Calculated properties

Calculations on a surface Zn atom (bonded to 3 O, and to N of the adsorbate; 1.1 Å below the adsorbate-free surface's top heavy atom) beside the adsorbed product of the step O-In(NMe2)2* + H2O → O-In(NMe2)(OH)* + HNMe2 (earlier: In(NMe2)3 monomer binds at O-H and loses NMe2 as HNMe2) on hydroxylated wurtzite ZnO(0001), with 5.6 bridging OH per nm² (coverage 0.92 per nm²) with r²SCAN ΔSCF on r²SCAN+rVV10 geometries (remark: its lab check passed, but had no case like this; the slab has an unscreened polarization field; the slab's own field lowers the top's lines by roughly 0.2 eV against the substrate's; the product may have lower forms) yield a Zn 2p3/2 binding energy shift relative to the substrate peak of 0.24 eV and a Zn 2p3/2 XPS shift due to initial-state effects, measured from the substrate's own peak of 0.25 eV.